First-principles data

Crystal	Symmetry	System	Method	Remark	Substitution energy E_sub [eV]
AlNiRh2	P4/mmm	Fe at the Al position, 1/8 substitution	PBEsol	-	2.4
CaNb6Sn6	P6/mmm	Cd substituting for Sn (site 1 of 3), 1 in 12	PBEsol	-	1.5
RbCaH2F	P4/mmm	Mg substituting for Ca, 1 in 6	MACE-MPA-0 (machine-learned potential)	-	1.0
KNaRbSb	P-3m1	As at the Sb position, 1/8 substitution	HSE06	-	0.4
InIr4Se8	I-4m2	Ru at the Ir position, 1/8 substitution	r2SCAN	-	0.2
CrMn2Ni	P4/mmm	vanadium at the Cr position, 1/8 substitution	SevenNet-l3i5 (machine-learned potential)	doubtful: it relaxed to a cell whose proportions differ from the given one's by over 8%	-0.1
Sn3Y5	P6_3/mcm	Sb at the Sn position, 1/12 substitution	BEEF-vdW	doubtful: it includes the strain energy of another functional's geometry	-0.6
Ta7Ni6	R-3m	W substituting for Ta (15-fold site), 1 in 28	HSE06	-	0.7
Al3HfNi4	P4/mmm	Ga at the Al position (site 3 of 3), 1/12 substitution	HSE06	-	0.5
CuIr7	Fm-3m	Li at the Cu position, 1/4 substitution	r2SCAN+SOC	-	-1.3
Au3BaSi	P2_1/m	Pb at the Si position, 1/6 substitution	PBEsol	-	1.2
NiRhTaZn	I-4m2	Nb at the Ta position, 1/8 substitution	SOGGA	doubtful: it includes the strain energy of another functional's geometry	0.1
V4In2CN	P-3m1	P substituting for C, 1 in 4	PBEsol	-	1.1
VWSi4	P4/mmm	Ga substituting for Si (next to 5 Si, 1 V and 4 W), 1 in 16	PET-OMAD-S (machine-learned potential)	-	0.9
GeSbV6	Pm-3	Zn at the Ge position, 1/4 substitution	AM05	doubtful: it includes the strain energy of another functional's geometry	1.8
Ba3SrAs	R-3m	La substituting for Ba, 1 in 21	r2SCAN	-	0.2